rhodium (space group Fm-3m), cleavage fracture on a (111) plane decorated with Ru_Rh substitutional defects, Ru at the cleaved surface after relaxation, Ru areal density 4.0 nm⁻², i.e. 1 per 4 in-plane primitive cells, uncharged cell, interlayer spacing 2.19 Å at the cut / DFT-r2SCAN (remark: may be of another magnetic state; r2SCAN probably overstates the clean faces' magnetism) / Bader charge on Ru: 0.15 e / shortest Ru-Rh interatomic distance: 2.615 Å / z(Ru) − z(topmost host atom): -0.05 Å / local magnetic moment on Ru: 0.47 μB